Calculated properties

| Crystal | Symmetry | Method | Result |
|---|---|---|---|
| Sm3AgSiS7 | P63 | r2SCAN | EFG V_zz (Ag) 17.1 ×10²¹ V/m²; electric field gradient asymmetry η at the silver nucleus 0.00; EFG V_zz (Si) -1.06 ×10²¹ V/m²; electric field gradient asymmetry η at the silicon nucleus 0.00 |
| Co2ZnGe2 (cobalt zinc germanide) | Pmma | r2SCAN | EFG V_zz (Zn) 5.15 ×10²¹ V/m²; electric field gradient asymmetry η at the zinc nucleus 0.22; magnitude of e²qQ/h at the Zn site 15.2 MHz; highest pure quadrupole resonance frequency of zinc 4.51 MHz |
| Cs2MnGeCl6 | Fm-3m | r2SCAN+U+rVV10 | EFG V_zz (Cl) 11.4 ×10²¹ V/m²; electric field gradient asymmetry η at the chlorine nucleus 0.00; magnitude of e²qQ/h at the Cl site 22.6 MHz; highest pure quadrupole resonance frequency of chlorine 11.3 MHz |
| CaMnC (calcium manganese carbide) | P4/nmm | r2SCAN+rVV10 | EFG V_zz (Ca) -3.27 ×10²¹ V/m²; electric field gradient asymmetry η at the calcium nucleus 0.00; magnitude of e²qQ/h at the Ca site 3.23 MHz; highest pure quadrupole resonance frequency of calcium 0.691 MHz; EFG V_zz (Mn) 5.53 ×10²¹ V/m²; electric field gradient asymmetry η at the manganese nucleus 0.00 |